First-principles data

Calculations on a Mo atom (bonded to O and 4 Cl) of intact adsorbed MoOCl4 on Si(100)-(2×1), with one H on each dimer atom (coverage 0.85 per nm²) with r2SCAN ΔSCF on r2SCAN+rVV10 geometries (remark: not checked against measurements; partly dissociated, with a bond stretched by over 18%; at best metastable, as a reacted form is lower; a bond of the surface opens; less sure, as electrons probably drifted into a level that the hole pulls down; about the mean of a spin-split line; less sure for a transition metal in a compound) yield a Mo 3d5/2 BE relative to that of Mo coordinated to O and 4 Cl in MoOCl4 vapor of -4.91 eV and a final-state effect on the Mo 3d5/2 BE shift, referenced to Mo bonded to O and 4 Cl in the gas-phase MoOCl4 molecule of -1.49 eV.
With r2SCAN ΔSCF on r2SCAN+rVV10 geometries, we obtain for a Mo atom (in ClMoO2; bonded to 2 O and Cl, and to O and Mo of the surface) of the adsorbed product of the step MoO2Cl2 → MoO2Cl* + Cl* on Mo(110)-(2×1) with 0.5 ML of O in threefold hollow sites (adsorption density 0.89 nm⁻²) (remark: not checked against measurements; the product may have lower forms; less sure for a transition metal in a compound) a Mo 3d5/2 CLS (reference: Mo bonded to 2 O and 2 Cl in MoO2Cl2 gas, adsorbate-free surface WF added) of -4.99 eV, a Mo 3d5/2 initial-state CLS (vs. Mo bonded to 2 O and 2 Cl in gas-phase MoO2Cl2, adsorbate-free surface work function added) of -0.87 eV and a final-state (screening) part of the Mo 3d5/2 shift (relative to Mo bonded to 2 O and 2 Cl in gaseous MoO2Cl2, after adding the adsorbate-free surface's work function) of -4.12 eV.
Calculations on a Mo atom (in ClMoO2; bonded to 2 O and Cl, and to Ag of the surface) of the adsorbed product of the step MoO2Cl2 → MoO2Cl* + Cl* on bare (111)-oriented silver surface (adsorption density 0.87 nm⁻²) with RPBE ΔSCF on r2SCAN+rVV10 geometries (remark: not checked against measurements; the product may have lower forms; less sure for a transition metal in a compound) yield a Mo 3d5/2 CLS (reference: Mo bonded to 2 O and 2 Cl in MoO2Cl2 gas, adsorbate-free surface WF added) of -5.39 eV.
With PBEsol ΔSCF on r2SCAN+rVV10 geometries, we obtain for a Mo atom (in Cl2MoO2; bonded to 2 O and 2 Cl, and to Cl of the surface) of reacted MoO2Cl2 (turned into Cl3MoO2 (with Cl from the slab, on Si)) on Cl/Si0.5Ge0.5(100)-(2×1) with two Cl per dimer, one on each atom (adsorption density 0.82 nm⁻²) (remark: not checked against measurements; one random arrangement of the alloy; other products may be lower; less sure, as electrons probably drifted into a level that the hole pulls down; less sure for a transition metal in a compound) a Mo 3d5/2 binding energy minus that of Mo coordinated by 2 O and 2 Cl in gas-phase MoO2Cl2 of -2.59 eV.